{"formula": "a-InGaZnO4 obtained at a quenching rate of 3 K ps⁻¹", "case": "Ga atom (bonded to 5 O; 3.67 Å from the defect) at an O vacancy holding one H (charge +1; as H on metal; the missing O was bonded to 2 Ga and 2 Zn; nearest metals Zn at 1.6 Å, Zn at 2.2 Å, Ga at 2.3 Å, Ga at 2.6 Å and Ga at 3.5 Å)", "xc": "r²SCAN", "remark": "not checked against measurements; a learned potential made the glass; without the cell's charged background, about 0.2 eV higher per unit of positive charge; with the core hole its sign may differ", "initial-state Ga 1s binding-energy shift (relative to its element's mean in the defect-free film) [eV]": 0.20, "initial-state Ga 1s binding-energy shift (relative to the same atom without the defect) [eV]": 0.22}
{"formula": "amorphous indium gallium zinc oxide with an atomic ratio of In:Ga:Zn = 1:2:1", "case": "Ga atom (bonded to 6 O; to 5 O without the defect; 3.80 Å from the defect) at an O vacancy holding one H (charge +1; as H on metal; the missing O was bonded to 1 In, 1 Ga and 1 Zn; nearest metals Ga at 1.8 Å, In at 2.1 Å, Zn at 2.5 Å, Ga at 2.8 Å and Zn at 3.4 Å)", "xc": "r²SCAN", "remark": "not checked against measurements; a learned potential made the glass; without the cell's charged background, about 0.2 eV higher per unit of positive charge; with the core hole its sign may differ", "initial-state Ga 1s binding-energy shift (relative to its element's mean in the defect-free film) [eV]": -0.25, "initial-state Ga 1s binding-energy shift (relative to the same atom without the defect) [eV]": 0.04}
{"formula": "amorphous Ga2O3 (a-Ga2O3)", "case": "Ga atom (bonded to 4 O; to 5 O without the defect; 3.82 Å from the defect) at an O vacancy (charge +2; the missing O was bonded to 3 Ga; nearest metals Ga at 2.4 Å, Ga at 2.4 Å, Ga at 3.0 Å, Ga at 3.2 Å and Ga at 3.5 Å)", "xc": "r²SCAN", "remark": "not checked against measurements; a learned potential made the glass; includes a lasting rearrangement of the glass; without the cell's charged background, about 0.2 eV higher per unit of positive charge; with the core hole its sign may differ", "initial-state Ga 1s binding-energy shift (relative to its element's mean in the defect-free film) [eV]": 0.04, "initial-state Ga 1s binding-energy shift (relative to the same atom without the defect) [eV]": -0.08}
{"formula": "amorphous indium gallium zinc oxide with an atomic ratio of In:Ga:Zn = 3:1:2", "case": "Ga atom (bonded to 4 O; to 5 O without the defect; 2.29 Å from the defect) at an O vacancy (charge 0; the missing O was bonded to 2 In, 1 Ga and 1 Zn; nearest metals In at 1.5 Å, In at 1.7 Å, Ga at 2.3 Å, Zn at 2.9 Å and Ga at 3.4 Å)", "xc": "r²SCAN", "remark": "not checked against measurements; a learned potential made the glass; includes a lasting rearrangement of the glass; with the core hole its sign may differ", "initial-state Ga 1s binding-energy shift (relative to its element's mean in the defect-free film) [eV]": 0.28, "initial-state Ga 1s binding-energy shift (relative to the same atom without the defect) [eV]": 0.16}